First-principles data

Crystal & Symmetry & System & Method & Remark & Highest phonon wavenumber at q = 0 (without LO–TO splitting) [cm^-1] \\
\hline
LaFe2C2 & I4/mmm & (001) biaxial strain, ε = +4.5% & PBEsol & without LO-TO splitting & 577 \\
SrLaAu2P2 & P-3m1 & -3.6% uniaxial strain along [11-20] & WC & without LO-TO splitting & 292 \\
SrRhAl6 & P4/mmm & - & PET-MAD-S 1.6 (machine-learned potential) & without LO-TO splitting & 394 \\
Sc6As2PSe3 & C2/m & - & PET-OMat-S (machine-learned potential) & without LO-TO splitting & 302 \\
AsF3 & Pna21 & at 4.5 GPa & HSE06+D3(BJ) & without LO-TO splitting & 724 \\
L12 TiPt3 & - & - & LDA & without LO-TO splitting & 181 \\
MgTiPtPd & F-43m & - & PBEsol & without LO-TO splitting & 303 \\
Ca2Rh3Pt2B4 & Fmmm & - & SevenNet-0 (machine-learned potential) & without LO-TO splitting & 584 \\
Ca2Au2AsP & P3m1 & under +1.8% shear between [0001] and [11-20] & SG4 & without LO-TO splitting & 227 \\
Mg2ZrN2 & P-3m1 & -2% uniaxial strain along [0001] & PET-OMat-S (machine-learned potential) & without LO-TO splitting & 472 \\
MgIrNi2C & P4/mmm & - & PBEsol & doubtful: two programs disagree under PBEsol; without LO-TO splitting & 665 \\
CaAgIn5 & P4/mmm & - & PBEsol & without LO-TO splitting & 183 \\
Pb2Sn2Se2TeS & Cm & +0.8% [010] uniaxial strain & r²SCAN & without LO-TO splitting & 179 \\
Mg2HgZnSe4 & P3m1 & - & r²SCAN & without LO-TO splitting & 317 \\
NbTi3C4 & Pmmm & - & MACE-MPA-0 (machine-learned potential) & without LO-TO splitting & 692 \\
BCl3 & P63/m & - & PET-OMat-S+D3(BJ) (machine-learned potential) & without LO-TO splitting & 920 \\
CsLaIn2Br6 & R3 & - & PET-OMat-S (machine-learned potential) & without LO-TO splitting & 143 \\
CsNaPdH2 & I4mm & (001) biaxial strain, ε = +1.5% & PBEsol & without LO-TO splitting & 1769 \\
WMoIrRh & Pmmm & - & PET-OMat-S (machine-learned potential) & without LO-TO splitting & 199 \\
CaY3Pt4Zn2 & C2 & using the CaY3Pt4Cd2 cell parameters & PBEsol & without LO-TO splitting & 223 \\
TiAuIn & F-43m & - & PBEsol & without LO-TO splitting & 199 \\
AlGaO2Cl2 & Pmm2 & using the AlInO2Cl2 cell parameters & r2SCAN+D3(BJ) & without LO-TO splitting & 662 \\
In2Ga3AlP6 & P3m1 & - & GFN1-xTB (tight binding) & without LO-TO splitting & 398 \\
ScTi2InC & P4/mmm & - & PBEsol & without LO-TO splitting & 632 \\